First-principles data

scalar-relativistic PBE0 run on isolated neutral Ar–Tc atom pair, lowest electronic state found, relative to the separate atoms (remark: not checked against measurements) finished: interaction energy ΔE_int at 1.2 Å = 51.37 eV, interaction energy ΔE_int at 1.3 Å = 34.40 eV, interaction energy ΔE_int at 1.4 Å = 23.19 eV, interaction energy ΔE_int at 1.5 Å = 15.68 eV, interaction energy ΔE_int at 1.6 Å = 10.64 eV, interaction energy ΔE_int at 1.8 Å = 5.022 eV
rev-vdW-DF2//r²SCAN+rVV10 run on SnF₄(001) surface, reaction Sn* + 4 F* + 3 CH3SH(g) → Sn vacancy + SnF(SCH3)3(g) + 3 HF(g) at a top Sn atom (originally bonded to 6 F), 1.65 nm² cell (remark: r2SCAN+rVV10 missed its lab check on which materials etch) finished: overall reaction energy per removed atom = 2.58 eV